Formula & Space group & Theory & Bulk modulus [GPa] \\
\hline
ScYN2 & I41/amd & PBE & 175 \\